First-principles data

Crystal, System, Functional, Remark, Isotropic ¹⁷⁷Hf hyperfine coupling a [MHz], Axial ¹⁷⁷Hf hyperfine coupling b (A∥ = a + 2b) [MHz]
monoclinic hafnium dioxide, "Ta dopant on a Hf site paired with a Ca dopant on a Hf site, charge -2, spin 1/2, about C1 symmetry, nucleus: Hf with 7 O at 2.05 to 2.24 Å, 3.41 Å from the atom with the most spin", DD-PBE0 on HSE06 geometries, hardly checked against measurements for such a metal; the isotropic part lacks core polarization, 19.0, -0.32